Computed values

[transition-state theory on r²SCAN+rVV10] a single Co adatom on one layer of pseudomorphic Zn on Cu(100) (remark: not checked against measurements; the search for paths was incomplete; the adatom is metastable, as it's lower once it enters or rearranges the surface; the adatom is partly embedded, or the surface buckles under it; the added element's arrangement is assumed): hopping rate per path in the easiest direction at 25 °C = 52000 s⁻¹, hopping rate per path in the easiest direction at 100 °C = 1.9e+06 s⁻¹, hopping rate per path in the easiest direction at 250 °C = 1.2e+08 s⁻¹, hopping rate per path in the easiest direction at 400 °C = 1.2e+09 s⁻¹
[transition-state theory on PBEsol] a single Bi adatom on Rh(111) (remark: the same calculation in r2SCAN+rVV10 missed its lab check on barriers): hopping rate per path in the easiest direction at 25 °C = 2e+09 s⁻¹, hopping rate per path in the easiest direction at 100 °C = 7.3e+09 s⁻¹, hopping rate per path in the easiest direction at 250 °C = 3.2e+10 s⁻¹
[transition-state theory on PBEsol] Sn/Zr(0001) (single adatom) (remark: the same calculation in r2SCAN+rVV10 missed its lab check on barriers; only a scale, as the barrier is under 3 kT): hopping rate per path in the easiest direction at 25 °C = 2e+11 s⁻¹, hopping rate per path in the easiest direction at 100 °C = 3e+11 s⁻¹, hopping rate per path in the easiest direction at 250 °C = 4.8e+11 s⁻¹, hopping rate per path in the easiest direction at 400 °C = 6.3e+11 s⁻¹
[transition-state theory on PBEsol with r²SCAN+rVV10's prefactor] Cr on 1L 1T-HfS₂ (one adsorbed atom) (remark: the same calculation in r2SCAN+rVV10 missed its lab check on barriers; a closer site of lower spin may have been missed): hopping rate per path in the easiest direction at 25 °C = 0.071 s⁻¹, hopping rate per path in the easiest direction at 100 °C = 42 s⁻¹, hopping rate per path in the easiest direction at 250 °C = 62000 s⁻¹, hopping rate per path in the easiest direction at 400 °C = 3.6e+06 s⁻¹
[transition-state theory on r²SCAN+rVV10] Cr/W(110) (single adatom) (remark: this method missed its lab check on barriers; functionals disagree on its spin): hopping rate per path in the easiest direction at 25 °C = 540000 s⁻¹, hopping rate per path in the easiest direction at 100 °C = 1.2e+07 s⁻¹, hopping rate per path in the easiest direction at 250 °C = 4.1e+08 s⁻¹, hopping rate per path in the easiest direction at 400 °C = 2.9e+09 s⁻¹
[transition-state theory on r²SCAN+rVV10] isolated Al atom adsorbed on 1L-WS₂ at +1.5% biaxial strain (remark: this method missed its lab check on barriers; may depend on the cell and k-mesh): hopping rate per path in the easiest direction at 25 °C = 3.4e+08 s⁻¹, hopping rate per path in the easiest direction at 100 °C = 2.5e+09 s⁻¹, hopping rate per path in the easiest direction at 250 °C = 2.4e+10 s⁻¹, hopping rate per path in the easiest direction at 400 °C = 8.4e+10 s⁻¹
[transition-state theory on RPBE with r²SCAN+rVV10's prefactor] single Co adatom on Mo(110) with Ti in a quarter of its top layer (remark: not checked against measurements; functionals disagree on its spin; the added element's arrangement is assumed): hopping rate per path in the easiest direction at 25 °C = 53 s⁻¹, hopping rate per path in the easiest direction at 100 °C = 7400 s⁻¹, hopping rate per path in the easiest direction at 250 °C = 2.1e+06 s⁻¹, hopping rate per path in the easiest direction at 400 °C = 4.8e+07 s⁻¹
[transition-state theory on PBEsol with r²SCAN+rVV10's prefactor] a single Co adatom on Al(111) with Ta in a quarter of its top layer (remark: not checked against measurements; a lower route may have been missed; a lower site may have been missed; the adatom is metastable, as it's lower once it enters or rearranges the surface; functionals disagree on its spin; the added element's arrangement is assumed): hopping rate per path in the easiest direction at 25 °C = 0.014 s⁻¹, hopping rate per path in the easiest direction at 100 °C = 9.4 s⁻¹, hopping rate per path in the easiest direction at 250 °C = 16000 s⁻¹, hopping rate per path in the easiest direction at 400 °C = 970000 s⁻¹